Computed values

| compound | case | method | remark | specific resistance added to the clean boundary's [fΩ m²] | specific resistance [fΩ m²] | mean electron reflection probability [%] | Landauer conductance per area [×10¹⁵ S/m²] |
|---|---|---|---|---|---|---|---|
| Mg at the Σ5 CSL twist boundary on the (001) plane of fcc Ir | substitutional (Ir replaced), solute loading 2.71 atoms per nm² | LAK + Landauer transport | the same calculation in r2SCAN missed its lab check on pure metals' clean boundaries; may not be converged | 0.251 | 0.875 | 63.5 | 0.7264 |